AgCu2PSe4 (I-42m), temperature: 600, carriers: holes, doping: 19; DFT-r2SCAN; second-best-axis μp at 600 K computed with AMSET: 35 cm²/(V s); ratio of POP to total scattering rate for holes in the pristine crystal at T = 600 K: 83 %; polar optical phonon scattering rate of holes in the pure crystal at 600 K: 53.5 per ps; hole drift mobility μ computed using AMSET at a carrier density of 10¹⁹ cm⁻³ and 600 K: 26 cm²/(V s); AMSET-predicted p-type electrical conductivity at a carrier density of 10¹⁹ cm⁻³ and T = 600 K: 41 S/cm; maximum p-type power factor along the best axis at 600 K from AMSET: 37.4 μW/(cm K²)
WMoI4 (Cmc21), temperature: 600, carriers: holes, doping: 19; DFT-r2SCAN; second-best-axis μp at 600 K computed with AMSET: 0.0 cm²/(V s); ratio of POP to total scattering rate for holes in the pristine crystal at T = 600 K: 87 %; polar optical phonon scattering rate of holes in the pure crystal at 600 K: 184.7 per ps; hole drift mobility μ computed using AMSET at a carrier density of 10¹⁹ cm⁻³ and 600 K: 0.0 cm²/(V s); AMSET-predicted p-type electrical conductivity at a carrier density of 10¹⁹ cm⁻³ and T = 600 K: 0.00 S/cm; maximum p-type power factor along the best axis at 600 K from AMSET: 0.9 μW/(cm K²)